Formula; Case; Method; Remark; Result
organosilicate glass (SiCOH) with CH3/Si = 1/3 (Si₃₀C₁₀O₅₅H₃₀ model); one CO2 molecule, at the transition state in the bottleneck of one simulation cell, centered 2.33 Å from the nearest atom of the unperturbed glass, shortest contact O···H 2.23 Å; r2SCAN+rVV10; the glass is a bond-switching model; "q_Bader(molecule) -0.03 e; length of the molecule's longest bond 1.169 angstrom; largest single-atom displacement of the glass network 0.70 angstrom; glass strain energy 0.08 eV"
amorphous multicomponent oxide with In, Ga and Zn cations in a mole ratio of 2:1:2; In atom (bonded to 6 O at 2.08 to 2.24 Å), undefected host, quenched structure no. 3; HSE06 on r2SCAN geometries; "such values missed their lab check, which had only other elements; a learned potential made the glass"; ¹¹⁵In quadrupolar coupling constant C_Q -155 MHz
vacant O site in amorphous In–Ga oxide (In:Ga = 3:1); mean over samples, Fermi level at the conduction band minimum, against ½O₂; DD-PBE0; "a learned potential made the glass; not checked against measurements"; ΔE_f(min) + ΔE_m(long-range) for charge state +2 3.38 eV
zinc monoxide; (Li_Zn + Hᵢ) complex, charge 0, C3v symmetry, local vibrational mode: the highest of 5, mainly a stretch of O-H; r2SCAN; -; "single-mode anharmonic fundamental ν_01 3582 cm⁻¹; anharmonic first-overtone frequency 7008 cm⁻¹; anharmonic fundamental wavenumber with deuterium substituted for hydrogen 2635 cm⁻¹; ν(H)/ν(D) (anharmonic) 1.359; relative anharmonic shift from the harmonic wavenumber -4.2 %"